Computed values

- BaO6Sr5 (C2/m): HLE17 (remark: doubtful) conduction-band effective mass 0.59 m₀
- Ag2Pd5Pt (P2/m): PBEsol mean atomic volume 15.0 Å3/atom